Computed values

formula; space group; case; functional; remark; result
the reaction HCN* → CN* + H* on Al/Co-terminated CoAl(110) precovered with 14.3 Al per nm²; -; 0.91 nm² cell; RPBE//rev-vdW-DF2; -; "forward activation barrier from the adsorbed reactant 1.30 eV; reverse Ea relative to isolated adsorbed products 1.75 eV; transition-state energy referenced to the vapour-phase reactant 0.31 eV; change in apparent activation energy relative to the clean surface, both measured from the gas phase 0.90 eV"
the third transition state in the aqueous cleavage of the Sn-O bond of Sn(OH)3-OGa(OH)2(H2O) (a cluster model of an oxide of In, Ga, Zn or Sn, such as IGZO or ITO) by HF with H3O⁺; -; "3 further explicit waters, etchant at 1 mol/L, its parts already together, a path on which the metal first binds the new group; at this point: Sn-O breaks"; B3LYP-D4/C-PCM; -; "r(Sn–O_leaving) 2.903 Å; absolute value of the imaginary frequency 80 cm-1"
surface of dried amorphous SiO2, with exposed Si atoms under strain and 1.4 free OH per square nanometre; -; "C atom (bonded to H and 2 C; C-C 1.37 to 1.44 Å) of intact adsorbed MgCp2, adsorption density 0.69 nm⁻²"; r2SCAN on r2SCAN+rVV10 geometries; "one small patch, and a learned potential made the glass; the surface is metastable, as it has a lower form; partly dissociated, with a bond stretched by over 18%; at best metastable, as a reacted form is lower"; "atoms-in-molecules (AIM) charge on C in the ground state -0.03 e; C Bader charge (core-hole state, incl. hole charge) -1.25 e; Bader electrons gained by the adsorbate upon core-hole creation (overestimates the charge transfer) 0.14"
zinc-blende GaAs; F-43m; interstitial C, in its lowest form at each charge; DFT (r2SCAN); -; "lowest principal value of the force dipole tensor at defect charge q = +1, Fermi level at the top of the valence band (positive when it dilates the crystal) -2.1 eV; elastic dipole P_mid (intermediate eigenvalue, positive for outward expansion of the crystal), charge +1, EF = VBM 7.5 eV; highest principal component of the elastic dipole tensor, P_max (charge state +1, Fermi level at the valence band maximum, positive for expansion of the host) 15.5 eV"